Simulation summary

1. MgZnS2 [I-42d], (110) surface, 9.8 Å film: BLYP (remark: doubtful: it includes the strain energy of another functional's geometry) surface energy 0.46 J m-2
2. orthorhombic La<sub>3</sub>Co (100) surface [Pnma, no. 62], 10.4 Å slab: SevenNet-l3i5 (machine-learned potential) surface energy 0.58 J m-2
3. RbK3Na2As2 [P3m1], (11-20) surface, 8.0 Å film: DFT-HSE06 surface energy 0.31 J m-2
4. tetragonal ZnAl<sub>3</sub> (110) surface [P4/mmm, no. 123], 10.0 Å slab: LDA (VWN) (remark: doubtful: it includes the strain energy of another functional's geometry) surface energy 1.05 J m-2
5. orthorhombic GeO<sub>2</sub> (100) surface [Pnma, no. 62], 9.7 Å slab: MACE-MPA-0+D3(BJ) (machine-learned potential) surface energy 1.49 J m-2
6. trigonal Ru<sub>4</sub>RhNi (11-20) surface [P3m1, no. 156], 4.0 Å slab: DFT-HSE06 (remark: doubtful: it includes the strain energy of another functional's geometry) surface energy 3.09 J m-2
7. monoclinic PbSnSTe (010) surface [Cm, no. 8], 6.4 Å slab: DFT-PBEsol surface energy 0.43 J m-2
8. cubic TiMo<sub>3</sub> (110) surface [Fm-3m, no. 225], 11.0 Å slab: DFT-PBEsol surface energy 2.82 J m-2